Al(NMe2)3 adsorbed on bare Cu(111), non-dissociative adsorption, θ = 0.67 nm⁻² by vdW-DF2 -> shortest bond length between an N atom of the adsorbate and an Cu atom of the surface 2.24 Å